Simulation summary

r2SCAN+rVV10 run on Si(111) with 100% of its topmost atoms present as Si–H (one H each), band of the symmetric C-H stretch of CH3 bonded to C (3 modes per cell) at the reacting site after the step Si-H* + Hf(NEtMe)4 → Si-Hf(NEtMe)3* + HNEtMe, 1.2 nm² cell (remark: the product may have lower forms) finished: intensity-weighted centroid of the harmonic frequencies = 3010 cm^-1, anharmonicity-corrected wavenumber (Morse model) = 2881 cm^-1, ν̃_harm with H replaced by ²H = 2163 cm^-1